First-principles data

Crystal & Case & Theory & Remark & ⁶⁷Zn NQCC (C_Q) [MHz] & Electric-field-gradient (EFG) asymmetry η \\
\hline
amorphous InGaZnO4 (a-InGaZnO4) & Zn atom (with a share of the trapped electrons; neighbours O at 1.89, 1.98 and 2.00 Å; nearest metal In at 2.68 Å; 2.27 Å from the defect) at an O vacancy holding one H (charge -1; as H on metal; the missing O was bonded to 1 In, 1 Ga and 2 Zn; nearest metals Ga at 2.0 Å, In at 2.1 Å, Zn at 2.3 Å, Zn at 2.4 Å and In at 3.6 Å) & r²SCAN & such values missed their lab check; a learned potential made the glass; it may ionize in a larger cell; metals trap two of the electrons, and in HSE06 such forms are almost never as stable as charge +1 & -24.9 & 0.40 \\